First-principles data

Within r2SCAN, orthorhombic CuPt (Pmma, No. 51) is found to have a density of states within about 0.2 eV of the Fermi level of 0.731 states/eV per atom.
tetragonal PtNiCu3Al5 (P4mm, No. 99) was studied in HSE06, where its volume equals 13.2 Å³/atom.